Simulation summary

Formula  Symmetry  Case  Functional  Remark  Result
monoclinic SbAs3Se6  P21/m, no. 11  -  r2SCAN+rVV10 and r2SCAN  -  frequency of the strongest IR mode 76 cm-1; highest infrared intensity among the vibrational modes 1489 km/mol; sum of IR intensities 5239 km/mol; ω_LO,max 266 cm-1
monoclinic Bi2MgPdO6  P21/c, no. 14  -  r2SCAN  -  mean vibrational wavenumber of the Bi sublattice 100 cm-1; mean vibrational wavenumber of the Mg sublattice 305 cm-1; mean vibrational wavenumber of the Pd sublattice 268 cm-1; mean vibrational wavenumber of the O sublattice 394 cm-1
rhombohedral LiSr3SbO6  R-3c, no. 167  -  r2SCAN  -  c_v at 298 K 0.463 J g⁻¹ K⁻¹
BaLu2O4  Fd-3m  electrons  HSE06+SOC  -  (PF/τ)_max (300 K) 2.6 ×10¹⁰ W/(m K² s); (PF/τ)_max (600 K) 7.2 ×10¹⁰ W/(m K² s); (PF/τ)_max (900 K) 13 ×10¹⁰ W/(m K² s)
Ca3Nb4O12F2  R-3m  -  r2SCAN  has imaginary modes  electronic part of the relative permittivity (ε_el) 4.72; refractive index n 2.17; double refraction 0.077; normal-incidence reflectivity from ε_∞ 0.137; α_e 37.5 Å³ per formula unit; ω_LO,max 789 cm-1
orthorhombic BaMgF4  Cmc21, no. 36  -  r2SCAN  -  F_vib including zero-point energy at 50 K 46 meV atom⁻¹; F_vib including zero-point energy at 100 K 44 meV atom⁻¹; F_vib including zero-point energy at 200 K 30 meV atom⁻¹; F_vib including zero-point energy at 298 K 8 meV atom⁻¹; F_vib including zero-point energy at 600 K -102 meV atom⁻¹; F_vib including zero-point energy at 1000 K -306 meV atom⁻¹
monoclinic KSbB2O6  Cc, no. 9  holes  r2SCAN+SOC  The holes are so heavy that they may hop rather than move in bands, which the calculation assumes  thermopower at 600 K for a doping level of 1e+18 cm⁻³ 768 μV K⁻¹; thermopower at 600 K for a doping level of 1e+19 cm⁻³ 569 μV K⁻¹; thermopower at 600 K for a doping level of 1e+20 cm⁻³ 371 μV K⁻¹; thermopower at 600 K for a doping level of 1e+21 cm⁻³ 172 μV K⁻¹
orthorhombic ordered Mg0.75Hg0.25S  Pmn21, no. 31  -  r2SCAN  signs depend on the cell's orientation  electronic part of the linear electro-optic coefficient r33 1.63 pm/V; electronic part of the linear electro-optic coefficient r13 -0.81 pm/V; electronic part of the linear electro-optic coefficient r51 -0.80 pm/V; electronic part of the linear electro-optic coefficient r23 -0.76 pm/V; electronic part of the linear electro-optic coefficient r42 -0.74 pm/V
BaAu2F8  I-4  -  r2SCAN  -  avg. on-site spring constant k of Ba 86 N/m; avg. on-site spring constant k of Au 588 N/m; avg. on-site spring constant k of F 146 N/m
YInO3  Pnma  electrons  HSE06+SOC  -  thermopower at 900 K for a doping level of 1e+18 cm⁻³ -512 μV K⁻¹; thermopower at 900 K for a doping level of 1e+19 cm⁻³ -316 μV K⁻¹; thermopower at 900 K for a doping level of 1e+20 cm⁻³ -139 μV K⁻¹
Cs2MgCl4  Pnma  -  r2SCAN+rVV10  -  avg. on-site spring constant k of Cs 26 N/m; avg. on-site spring constant k of Mg 150 N/m; avg. on-site spring constant k of Cl 56 N/m
cubic CdF2  -  n-type carriers  r2SCAN+SOC  -  (PF/τ)_max (300 K) 2.7 ×10¹⁰ W/(m K² s); (PF/τ)_max (600 K) 7.4 ×10¹⁰ W/(m K² s); (PF/τ)_max (900 K) 13 ×10¹⁰ W/(m K² s)